When a Cl atom (bonded to Zr; one of 3 alike) of intact adsorbed ZrCl4 on fluorinated (-111) face of monoclinic-phase HfO2 carrying 18.3 fluorine atoms per square nanometer (adsorption density 0.76 nm⁻²) is calculated with r2SCAN+rVV10 (remark: the surface is metastable, as it has a lower form; partly dissociated, with a bond stretched by over 18%), the Cl–Zr bond length is 2.32 Å and the height along the surface normal, measured from the adsorbate-free slab's topmost heavy atom is 3.1 Å.